Computed values

At the r²SCAN+rVV10 level, 4H-SmAlO₃ (stress-free) (remark: not checked against measurements; the 4H hexagonal cell's phonons weren't tested) shows an energy difference ΔE relative to the perovskite structure of 527.0 meV per formula unit.
According to TASK on r²SCAN geometries, heavily tellurium-doped InAs (F-43m, 1.1×10²¹ dopant atoms/cm³ on 6.25% of the arsenic sites) (periodic array of neutral dopants, at the undoped r2SCAN+rVV10 lattice, no spin-orbit coupling) (remark: the same calculation in HSE06 missed its lab check) has a calculated dopant-induced band-gap change ΔEg between host-derived band edges of 0.055 eV.